* Al(C2H5)2(EtCp) adsorbed on Al/Ru-terminated RuAl(110): detailed balance with unit sticking on r2SCAN+rVV10//rev-vdW-DF2 (remark: the same calculation in rev-vdW-DF2 missed its lab check on binding energies; an adsorbate's ring lies on the surface, and has nearly left its metal; the slab's lower magnetic state isn't used) log10 of the desorption rate constant in s⁻¹ (200 °C) -18.6, log10 of the desorption rate constant in s⁻¹ (300 °C) -11.6, log10 of the desorption rate constant in s⁻¹ (400 °C) -6.6